Computed values

Crystal & Symmetry & Method & Result \\
\hline
BiCaS$_{2}$F & P4/nmm & r2SCAN+rVV10 shifted to the HSE06 gap & calculated absorption threshold measured from the band-gap energy 0.00 eV; photon energy at which the direct absorption coefficient reaches 10 μm⁻¹ 1.67 eV; ideal solar cell efficiency for a 0.5 μm thick absorber with direct absorption only 33.0 % \\
CuBa$_{3}$Sb$_{2}$O$_{9}$ & C2/m & r2SCAN shifted to the HSE06 gap & calculated absorption threshold measured from the band-gap energy 0.26 eV; photon energy at which the direct absorption coefficient reaches 10 μm⁻¹ 3.02 eV; α$_{direct}$ at λ = 589 nm 1.3 per μm; ideal solar cell efficiency for a 0.5 μm thick absorber with direct absorption only 17.2 % \\
AgMgVCl6 & P-31c & r2SCAN+U shifted to the HSE06 gap & calculated absorption threshold measured from the band-gap energy 0.12 eV; photon energy at which the direct absorption coefficient reaches 10 μm⁻¹ 4.25 eV; α$_{direct}$ at λ = 589 nm 0.00 per μm; ideal solar cell efficiency for a 0.5 μm thick absorber with direct absorption only 6.3 % \\
Fe$_{2}$F$_{5}$·2H$_{2}$O & C2/c & r2SCAN+U shifted to the HSE06 gap & calculated absorption threshold measured from the band-gap energy 0.02 eV; photon energy at which the direct absorption coefficient reaches 10 μm⁻¹ 1.53 eV; α$_{direct}$ at λ = 589 nm 0.00 per μm; ideal solar cell efficiency for a 0.5 μm thick absorber with direct absorption only 9.7 % \\
ordered SrTe$_{0.5}$S$_{0.5}$ & R-3m & r2SCAN+rVV10 shifted to the HSE06 gap & calculated absorption threshold measured from the band-gap energy 0.69 eV; photon energy at which the direct absorption coefficient reaches 10 μm⁻¹ 3.51 eV; α$_{direct}$ at λ = 589 nm 0.00 per μm; ideal solar cell efficiency for a 0.5 μm thick absorber with direct absorption only 2.5 % \\
Mo$_{6}$ZrS$_{8}$ & R-3 & r2SCAN shifted to the HSE06 gap & calculated absorption threshold measured from the band-gap energy 0.11 eV; photon energy at which the direct absorption coefficient reaches 10 μm⁻¹ 0.81 eV; α$_{direct}$ at λ = 589 nm 34 per μm; ideal solar cell efficiency for a 0.5 μm thick absorber with direct absorption only 19.4 % \\
LaRbGeSe$_{4}$ & P2$_{1}$ & r2SCAN+rVV10 shifted to the HSE06 gap & calculated absorption threshold measured from the band-gap energy 0.23 eV; photon energy at which the direct absorption coefficient reaches 10 μm⁻¹ 3.43 eV; α$_{direct}$ at λ = 589 nm 0.00 per μm; ideal solar cell efficiency for a 0.5 μm thick absorber with direct absorption only 7.5 % \\
Ge$_{2}$VF$_{8}$ & P-1 & r2SCAN+U+rVV10 shifted to the HSE06 gap & calculated absorption threshold measured from the band-gap energy 0.06 eV; photon energy at which the direct absorption coefficient reaches 10 μm⁻¹ 3.23 eV; α$_{direct}$ at λ = 589 nm 0.00 per μm; ideal solar cell efficiency for a 0.5 μm thick absorber with direct absorption only 9.7 % \\